Simulation summary

Compound & Symmetry & Theory & Result \\
\hline
AsBr6La6Sb2 & P-31m & r2SCAN+D3(BJ) & mass density 5.316 g/cm^3; average nearest-neighbour interatomic distance 3.070 Å; a-axis length 7.668 Å; c lattice constant 10.01 Å; mean bond length at the Sb site for 6-fold coordination 3.153 Å; mean bond length at the As site for 6-fold coordination 3.034 Å \\
CoInAgCu$_2$ & No. 63 & PBEsol & mass density 9.568 g/cm^3; average nearest-neighbour interatomic distance 2.544 Å; a-axis length 4.100 Å; lattice parameter b 16.82 Å; c lattice constant 4.114 Å; mean bond length at the Ag site for 12-fold coordination 2.880 Å \\
Ti$_{2}$AsPSe$_{8}$ & C2/m & r2SCAN+D3(BJ) & mass density 5.165 g/cm^3; average nearest-neighbour interatomic distance 2.516 Å; a-axis length 12.06 Å; lattice parameter b 6.949 Å; c lattice constant 8.711 Å; angle β between the conventional lattice vectors a and c 132.8 degrees \\
Ba$_{2}$SO & P-4m2 & PBEsol & mass density 4.125 g/cm^3; average nearest-neighbour interatomic distance 2.685 Å; mean bond length at the O site for 4-fold coordination 2.594 Å; mean bond length at the S site for 4-fold coordination 2.958 Å \\